First-principles data

At the r2SCAN+rVV10 level, a single Ru adatom on Mo(110) with Cu in a quarter of its top layer (remark: the added element's arrangement is assumed) shows a distance to the nearest Mo atom (at its lowest site) of 2.36 Å, a height above the clean surface's outermost atom (at its lowest site) of 1.73 Å, a Bader charge (at its lowest site) of -0.58 e and a magnitude of its Hirshfeld spin moment (at its lowest site) of 0.00 μB.

At the r2SCAN+rVV10 level, a single W adatom on a 2-ML pseudomorphic Mo film on W(110) (remark: the added element's arrangement is assumed) shows a distance to the nearest Mo atom (at its lowest site) of 2.40 Å, a height above the clean surface's outermost atom (at its lowest site) of 1.80 Å, a Bader charge (at its lowest site) of -0.21 e and a magnitude of its Hirshfeld spin moment (at its lowest site) of 0.00 μB.

At the r2SCAN+rVV10 level, a single Cu adatom on one layer of pseudomorphic Mo on Ta(110) (remark: the added element's arrangement is assumed) shows a distance to the nearest Mo atom (at the easiest hop's saddle) of 2.47 Å, a height above the clean surface's outermost atom (at the easiest hop's saddle) of 1.87 Å, a Bader charge (at the easiest hop's saddle) of -0.30 e and a magnitude of its Hirshfeld spin moment (at the easiest hop's saddle) of 0.00 μB.